Computed values

| Crystal | Symmetry | System | Functional | Remark | Result |
|---|---|---|---|---|---|
| NiAs-type AlP | P63/mmc | Ge substituting for Al, 1 in 36 | DFT-LDA | doubtful | average DOS within approximately ±0.4 eV of the Fermi level 0.202 states/eV per atom |
| Ti4N2PSb | P-6m2 | neutral Sb-on-P antisite, 32-atom cell | r2SCAN meta-GGA | - | average DOS within approximately ±0.4 eV of the Fermi level 0.483 states/eV per atom |
| TiMo6CrN8 | P-1 | - | HSE06 hybrid DFT | - | average DOS within approximately ±0.4 eV of the Fermi level 0.291 states/eV per atom |
| Sc2PdAu | P4/mmm | Zr incorporated on the Sc sublattice, substitution level 1/16 | r2SCAN meta-GGA | - | average DOS within approximately ±0.4 eV of the Fermi level 0.720 states/eV per atom |
| Pd25Ge9 | P-3 | Si incorporated on the Ge sublattice (8-fold site), substitution level 1/9 | r2SCAN meta-GGA | - | average DOS within approximately ±0.4 eV of the Fermi level 0.408 states/eV per atom |
| CaLa3Fe4O12 | Pm | neutral O vacancy (site 7 of 8), 40-atom cell | r2SCAN meta-GGA | - | average DOS within approximately ±0.4 eV of the Fermi level 0.242 states/eV per atom; spin polarization around the Fermi energy -24.23 %; net magnetic moment of the simulation cell (spin only) 37.31 μB; maximum site-projected spin moment 3.956 μB |
| WMn2 | Fd-3m | Ti substituting for Mn, 1 in 16 | OFR2 | - | average DOS within approximately ±0.4 eV of the Fermi level 1.322 states/eV per atom |
| Sn2Cr3Se8 | C2/m | neutral Se-site vacancy (next to 2 Cr and 1 Sn), calculated in a cell of 26 atoms | MS0 | - | average DOS within approximately ±0.4 eV of the Fermi level 0.190 states/eV per atom; spin polarization around the Fermi energy 3.09 %; net magnetic moment of the simulation cell (spin only) 17.82 μB; maximum site-projected spin moment 3.216 μB |
| Fe5Pt4Pd | C2/m | neutral Pt antisite on the Fe site (site 2 of 3), calculated in a cell of 30 atoms | DFT (PBEsol) | - | average DOS within approximately ±0.4 eV of the Fermi level 0.795 states/eV per atom; spin polarization around the Fermi energy -33.32 %; net magnetic moment of the simulation cell (spin only) 46.04 μB; maximum site-projected spin moment 2.972 μB |
| Ca5Bi3O12 | P-62m | neutral O-site vacancy (5-fold site), calculated in a cell of 40 atoms | r2SCAN meta-GGA | - | average DOS within approximately ±0.4 eV of the Fermi level 0.076 states/eV per atom |
| Mg3Pd12Al | P4/mmm | neutral Al antisite on the Mg site (site 2 of 2), calculated in a cell of 32 atoms | r2SCAN-L | - | average DOS within approximately ±0.4 eV of the Fermi level 0.809 states/eV per atom |
| ZrMn4In | F-43m | W incorporated on the Zr sublattice, substitution level 1/4 | HSE06 hybrid DFT | - | average DOS within approximately ±0.4 eV of the Fermi level 0.322 states/eV per atom; spin polarization around the Fermi energy -33.74 %; net magnetic moment of the simulation cell (spin only) 57.78 μB; maximum site-projected spin moment 4.167 μB |